First-principles data

We ran r2SCAN on the C_Al defect in AlN (spin magnetic moments of 0 and 1 μB in charge states -1 and -2, respectively, metastable in charge state -1) (remark: it has rearranged away from the named sites; one charge is never the lowest (negative U); this method missed its lab check) and found that its (2−/−) charge transition level above the VBM is 4.39 eV and its (2−/−) charge transition level below the CBM is 0.51 eV.

We ran HISS on the Pd_Ge defect in Ge (M_tot = 0 μ_B at q = 0, M_tot = 1 μ_B at q = -1) (remark: the spin is unsure; this method missed its lab check) and found that its (−/0) charge transition level above the VBM is 0.55 eV and its (−/0) charge transition level below the CBM is 0.51 eV.

When Li on Ga's site next to Mg on Ga's site in wurtzite GaN in P63mc (net spin 1 μB at charge -2 and 0 μB at charge -3) is calculated with HSE06 (remark: the pair isn't bound at some charges), the (3−/2−) charge transition level above the VBM is 1.97 eV and the (3−/2−) charge transition level below the CBM is 1.25 eV.

When the Pd_Al defect in InAl₇N₈ in Cm (atomically ordered alloy, substitution at the 2a Wyckoff site, 4 neighbouring N atoms, average site–N distance 1.91 Å) is calculated with G₀W₀@r2SCAN + r2SCAN relaxation energies (remark: less sure for a partly filled d or f shell; an unsure finite-size correction; the host's gap may be too narrow; not converged with the cell's size; not checked against measurements), the (3−/2−) charge transition level above the VBM is 4.45 eV.

When the Sb_La defect in A-La₂O₃ (spin magnetic moments of 1 and 0 μB in charge states -1 and -2, respectively, metastable in charge state -2) is calculated with r2SCAN (remark: one charge is never the lowest (negative U); this method missed its lab check), the (2−/−) charge transition level above the VBM is 3.08 eV and the (2−/−) charge transition level below the CBM is 1.14 eV.

When the Au_Zn defect in ZnSe (lowest-energy configuration for each charge state) is calculated with DD-r2SCAN (remark: not checked against measurements), the (−/0) charge transition level above the VBM is 0.87 eV, the pressure dependence of the (0/-1) level above EV, d(ET − EV)/dP is 1 meV/GPa and the pressure derivative of the (0/-1) level depth below the conduction-band minimum is 69 meV/GPa. In the lab, ZnSe (F-43m) shows a defect level above the valence band of 550 meV, or 0.55 eV (for Au, acceptor).

When antimony adatom on a single layer of GaSe in vacuum, with no substrate is calculated with dielectric-dependent range-separated hybrid r2SCAN (remark: such values missed their lab check), the (0/+) charge transition level above the VBM is 1.51 eV, the (0/+) charge transition level below the CBM is 2.23 eV and the charge-state transition energy E(+1/0) on the absolute vacuum scale is -5.29 eV.

We ran HSE06 + a hydrogenic model with r2SCAN's band mass on the Liᵢ defect in MgAl₂O₄ spinel in Fd3̄m (remark: a lower state may be missing; the host's gap may be too narrow; this method missed its lab check) and found that its (0/+) charge transition level above the VBM is 7.10 eV and its (0/+) charge transition level below the CBM is 0.08 eV.

We ran DD-r2SCAN on the (N_O–Zn_Ga) defect complex in beta-Ga₂O₃ (lowest-energy configuration for each charge state) (remark: the pair may not be bound; its two charges lie on unlike sites or axes; not checked against measurements) and found that its (2−/−) charge transition level above the VBM is 4.07 eV, its pressure dependence of the (-1/-2) level above EV, d(ET − EV)/dP is 18 meV/GPa and its pressure derivative of the (-1/-2) level depth below the conduction-band minimum is 27 meV/GPa.

We ran DD-r2SCAN on Zn on Si's site next to interstitial H in diamond cubic Si in Fd-3m (in its lowest form at each charge) and found that its (−/0) charge transition level above the VBM is 0.26 eV, its pressure dependence of the (0/-1) level above EV, d(ET − EV)/dP is -5 meV/GPa and its pressure derivative of the (0/-1) level depth below the conduction-band minimum is -12 meV/GPa.

When the Na_Zn defect in Zn₄SeS₃ in P4̄3m (ordered alloy) is calculated with DD-RSH-CAM (remark: a charge may not be stable; a lower state may be missing; this method missed its lab check), the (+/3+) charge transition level above the VBM is 0.22 eV and the (+/3+) charge transition level below the CBM is 3.49 eV.

When interstitial oxygen in amorphous gallium zinc oxide (Ga:Zn = 1:2) (site whose relaxed q = 0 state is a peroxy group, bonds in Å: first O to Ga 1.86 and Zn 2.09, second O to Zn 1.91 and 2.12) is calculated with r2SCAN (remark: a learned potential made the glass; not checked against measurements, and a related check on crystals missed; one site in one model), the (2−/0) charge transition level above the VBM is 0.38 eV.